I-Si(100) surface (2×1, 1 I on each dimer atom), etch step (*Si)2(*SiI)SiI + H(g) → Si-H-Si, with the radical bridging the two atoms whose bond has parted (H• breaking the Si-Si back bond), cell area 1.18 nm² | r2SCAN+rVV10 (remark: includes the strain of a crowded layer) | newly formed Si–H bond distance in the product state 1.60 Å
m-zirconium oxide, pair made of a substitutional fluorine impurity at the oxygen site and a substitutional nitrogen impurity at the oxygen site, charge -1, spin 1/2, on the O site with 4 Zr at a mean 2.21 Å and the O site with 3 Zr at a mean 2.09 Å, about C1 symmetry, nucleus: Zr with 6 O at 2.10 to 2.30 Å and 1 F at 2.18 Å, with the most spin | r2SCAN on HSE06 geometries (remark: hardly checked against measurements for such a metal; much of the isotropic part may be the PAW potential's error; the isotropic part is numerically unsure by about 3 MHz; the orbital term is left out, and may be large; the isotropic part lacks core polarization; in a test radical the isotropic part was over 25% off the all-electron value) | isotropic ⁹¹Zr HFCC 43.1 MHz